Simulation summary

| crystal | case | theory | remark | per-atom atomization energy of the supported cluster, to free atoms and the bare surface [eV] |
|---|---|---|---|---|
| Sb4 cluster on defective freestanding 1L-MoS2, with 1 of every 16 top-face S atoms missing | putative global minimum, unreacted with the surface | r2SCAN+rVV10 | this method missed its lab check | 2.60 |
| a 2-atom Bi cluster on Si(100)-(2×1), with one H on each dimer atom | lowest form found, unreacted with the surface | GGA-PBEsol | the same calculation in r2SCAN+rVV10 missed its lab check | 1.66 |